Simulation summary

Compound; System; Method; Remark; Adsorption energy before reaction (negative if bound) [eV]
amorphous SiO₂ surface with 4.1 fluorine atoms per square nanometer; etch step (*O)3SiF + CH3F(g) → (*O)2SiF2 + *OCH3 (CH3F breaking the Si-O back bond), site: Si, initial bonds: F 1.56 Å, O 1.61 Å, O 1.62 Å, O 1.64 Å, bond broken: 1.61 Å, cell area: 1.45 nm²; HSE06-D3(BJ)//r2SCAN+rVV10 with a CCSD(T) cluster correction; "not checked against measurements; one patch of a glass that a learned potential made; one site of one small amorphous model; the surface is metastable, as it has a lower form"; -0.31